Calculations on the band of the Si-O stretch of OH bonded to Si (mixed with the motion of the slab's own bonds; bend of OH bonded to Si; the lower in wavenumber of 2 such; one mode per cell) at the reacting site after the step O-HfI3* + H → O-HfI2* + HI (earlier: HfI4 binds at O-H and loses I as HI) on Q³ α-cristobalite SiO₂(101) surface (4.9 SiOH nm⁻²) (cell area 1.6 nm²) with rev-vdW-DF2 (remark: the product may have lower forms) yield an average length of the stretching bonds of 1.654 Å.
With r²SCAN+rVV10, we obtain for the band of the bend of OH bonded to two Hf (mixed with the Hf-O stretch of OH bonded to two Hf; symmetric Hf-O stretch of OH bonded to two Hf; the 6th highest in wavenumber of 7 such; one mode per cell) at the reacting site after the step O-HfCl3* + H2O → O-HfCl2(OH)* + HCl (earlier: HfCl4 binds at O-H and loses Cl as HCl) on amorphous HfO₂ surface carrying 6.7 × 10¹⁴ OH/cm² (cell area 1.2 nm²) (remark: one small patch, and a learned potential made the glass; the product may have lower forms) a proportion of the band due to the named motion of 45 %.
Calculations on a Ti atom (bonded to 4 Cl, and to 2 N of the surface) of intact adsorbed TiCl4 on AlN(101̄0) with one NH₂ on each surface Al atom and one H on each surface N atom (adsorbed at a surface density of 1.08 × 10¹⁴ per cm²) with r²SCAN+rVV10 yield a length of the shortest titanium–chlorine bond of 2.24 Å, a largest bond length d(Ti–Cl) of 2.34 Å, a length of the shortest bond from titanium to surface nitrogen of 2.23 Å, a longest Ti–N(surf) bond length of 2.25 Å and a height z (z = 0 at the top heavy atom of the adsorbate-free surface) of 1.7 Å.
With HSE06 on r²SCAN geometries, we obtain for an O atom (bonded to 2 In and 2 Zn; 3.07 Å from the defect) at an O vacancy holding two H (charge 0; as two H on metals; the missing O was bonded to 4 Zn; nearest metals Zn at 1.9 Å, Zn at 1.9 Å, Zn at 1.9 Å, Zn at 2.2 Å and Ga at 3.5 Å) in amorphous In-Ga-Zn oxide (In:Ga:Zn = 5:1:6) (remark: such values missed their lab check; a learned potential made the glass) a ¹⁷O quadrupolar coupling constant C_Q of -1.53 MHz.
Calculations on the bound vacancy–bromine pair in cubic Cu [Fm3̄m, No. 225] (equilibrium vacancies, 1 bar Br₂, compound formation excluded) with DFT (r2SCAN) (remark: not checked against measurements) yield a common logarithm of the equilibrium Br-to-host atom ratio in solid solution at 100 °C of -34.2, a common logarithm of the equilibrium Br-to-host atom ratio in solid solution at 400 °C of -20.7 and a common logarithm of the equilibrium Br-to-host atom ratio in solid solution at 800 °C of -14.5.
Calculations on F on O's site next to W on Hf's site in HfZrO4 [Pc] (polar orthorhombic phase, Hf and Zr in alternate (001) planes, charge -1, spin 1, on the O site with 2 Hf and 1 Zr at a mean 2.11 Å, about C1 symmetry, nucleus: Zr with 7 O at 2.04 to 2.28 Å, 3.39 Å from the atom with the most spin) with DD-PBE0 on HSE06 geometries yield an integrated spin magnetization in the atom's Voronoi volume of 0.010 electrons.
Calculations on the ionization of [Cu(C₂H₃N₃)₂(H₂O)₃]²⁺ in water to H⁺ and the conjugate base [Cu(C₂H₂N₃)(C₂H₃N₃)(H₂O)₃]⁺ (ligand, in any protonation state: 1,2,4-triazole) with ωB97M-V/SMD//B3LYP-D4 with no outer waters and a literature proton hydration energy (remark: this method missed its lab check; the method's mean absolute error on like measurements is 4.1 log units) yield an acid dissociation constant (pKa) at 25 °C of 2.4 and a Δ_rG° at 25 °C of 13.8 kJ mol⁻¹.
With ωB97M-V/SMD//B3LYP-D4 with 12 explicit outer waters plus a DLPNO-CCSD(T) correction found without them, we obtain for the reaction of [Ti(OH)₄(H₂O)₂] with NH₃ in water to give [Ti(NH₃)(OH)₄(H₂O)] and H₂O (remark: not checked against measurements, and ωB97M-V/SMD's mean absolute error on binding constants is 2.5 log units; a structure keeps a stray imaginary mode) a decadic logarithm of K_eq at 25 °C of 5.1.
Calculations on the etch step *TiF + HF(g) → *TiF-F + H (on 1 O) (HF splitting its H-F bond) on (001) face of fluorinated anatase TiO₂ with a terminal F coverage of 4.7 per nm² (1.28 nm² surface cell) with RPBE//r²SCAN+rVV10 (remark: not checked against measurements; a higher saddle may lie on the way; the saddle covers only a later part of the step; the saddle covers only part of the step) yield an energy barrier for the back reaction of 0.67 eV.
Calculations on intergranular diffusion of Ag along the Σ9 (221)[11̄0] symmetric tilt boundary in fcc Rh with RPBE (remark: the same calculation in r2SCAN missed its lab check) yield a segregation energy from the energetically most favorable site in bulk rhodium (negative if exothermic) of -0.32 eV.
Calculations on a Ti atom (in C4H12N2Ti; bonded to 2 N, and to 2 Mo of the surface) of the adsorbed product of the step Ti(NMe2)3* → Ti(NMe2)2* + NMe2* (earlier: Ti(NMe2)4 dissociates at its bond to NMe2) on bare Mo(110) (coverage 0.89 per nm²) with PBEsol ΔSCF on r²SCAN+rVV10 geometries (remark: its lab check passed, but had no case like this; its calibration, in a metal, may not carry over; the product may have lower forms; less sure for a transition metal in a compound) yield a Ti 2p3/2 core-level binding energy (CLBE, Fermi-level reference, aligned to one measured peak) of 454.01 eV.
With harmonic transition-state theory on r²SCAN+rVV10//rev-vdW-DF2, we obtain for HCl* dissociation to Cl* and H* on the Ni(111) surface (remark: the same calculation in rev-vdW-DF2 missed its lab check on barriers; the path may rise further; only an estimate, as no saddle converged) a base-10 logarithm of the forward reaction rate constant in s⁻¹ at 200 °C of 11.9, a base-10 logarithm of the forward reaction rate constant in s⁻¹ at 300 °C of 12.1, a base-10 logarithm of the forward reaction rate constant in s⁻¹ at 400 °C of 12.2, a log10 of the site-normalized backward rate constant in s⁻¹ at unit coverages, 300 °C of -2.8 and a log10 of the fraction of gas-phase collisions with the surface that lead to reaction at 300 °C of 0.0.
Calculations on a Ca–Li defect pair (Ca_Ga–Liᵢ) in GaN (charge +1, spin 1/2, about Cs symmetry, nucleus: Ga with 4 N at 1.93 to 1.95 Å, 4.6 Å from the atom with the most spin, mean of 2 alike) with PBEsol on HSE06 geometries (remark: the isotropic part lacks core polarization) yield an isotropic hyperfine parameter a(⁶⁹Ga) of -9.40 MHz and an anisotropic part (A∥ − a_iso)/2 of the ⁶⁹Ga hyperfine interaction of 3.43 MHz.
With HSE06 on r²SCAN geometries, we obtain for a Ga atom (with a share of the trapped electrons; neighbours O at 1.91, 1.95 and 1.97 Å; nearest metal Ga at 2.50 Å; 1.67 Å from the defect) at an O vacancy holding one H (charge -1; as H on metal; the missing O was bonded to 3 Ga; nearest metals Ga at 1.7 Å, Ga at 1.9 Å, Ga at 2.1 Å, Ga at 3.1 Å and Ga at 3.3 Å) in non-crystalline Ga₂O₃ (remark: such values missed their lab check; a learned potential made the glass; metals trap two of the electrons; includes a lasting rearrangement of the glass) a C_Q (e²qQ/h) of ⁷¹Ga of -27.8 MHz and an EFG asymmetry parameter η of 0.56.
Calculations on a Ca–H defect pair (Ca_Al–Hᵢ) in α-Al₂O₃ [R3̄c, No. 167] (charge +1, spin 1/2, about C1 symmetry, nucleus: O with 4 Al at 1.86 to 1.99 Å, 2.58 Å from the atom with the most spin) with hybrid DFT (HSE06) yield a net p-electron spin within the atom's projector augmented-wave sphere of 0.024 electrons.
Calculations on Ti-for-Ru substitution at the CSL interface of RuAl(110) and TiN(111) (N-terminated) (Ru replaced by a solute atom 0.4 Å from the interface, coverage one solute per 1.64 nm², 13 and 21 surface cells matched, relative rotation 11.3°, TiN strained 1.7% and -1.2%) with DFT (r2SCAN) (remark: not checked against measurements; an idealized interface, with no sites tried inside the TiN) yield an E_seg relative to a substitutional site in bulk RuAl (negative if bound) of -1.79 eV.